DFT results

Q: What does vdW-DF3-opt1 give for the (110) surface of NiBi2 [Pa-3] (9.2 Å film)?
A: The near-Fermi-level density of states (DOS, window half-width ≈ 0.4 eV) is 0.611 states/eV per atom.

Q: What does DFT (r2SCAN) give for a monoclinic ordered Sc<sub>0.5</sub>Ga<sub>0.5</sub>N(0 1 0) slab [#12] (7.7 Å film) (remark: doubtful: the cell's symmetry or starting geometry may have kept it from a lower structure)?
A: The E<sub>vac</sub> − E<sub>VBM</sub> is 4.20 eV.

Q: What does DFT-PBEsol give for an indium-on-silicon substitution in tetragonal LaAu<sub>6</sub>Si<sub>2</sub> [#123] (1 in 8)?
A: The energy of substitution is 0.72 eV.

Q: What does rVV10 give for a neutral tungsten vacancy in orthorhombic TaWSe<sub>4</sub> [#51] (24-atom cell) (remark: doubtful: the cells may differ in a second way, such as a distortion that only some of them made, so their differences needn't come from the stated change)?
A: The near-Fermi-level density of states (DOS, window half-width ≈ 0.4 eV) is 0.456 states/eV per atom.

Task: estimate the DFT-PBEsol result for an orthorhombic TaIrSi(1 1 0) slab [#62] (4.9 Å film).
Answer: near-Fermi-level density of states (DOS, window half-width ≈ 0.2 eV) 0.587 states/eV per atom

Q: What does hybrid DFT (HSE06) give for a neutral tantalum vacancy (site 2 of 3) in monoclinic Ta<sub>6</sub>Nb<sub>2</sub>CN<sub>3</sub> [#10] (24-atom cell, from the pure elements) (remark: doubtful: it includes the strain energy of another functional's geometry)?
A: The E<sub>form</sub> is 2.90 eV.

Q: What does DFT (r2SCAN) give for tetragonal NaZnAsO<sub>4</sub> [#82]?
A: The volume per atom is 14.3 Å^3/atom.

Q: What does DFT (r2SCAN) give for a neutral scandium vacancy (site 2 of 3) in monoclinic Sc<sub>3</sub>MoN<sub>4</sub> [#13] (32-atom cell, from the pure elements)?
A: The E<sub>form</sub> is 5.39 eV.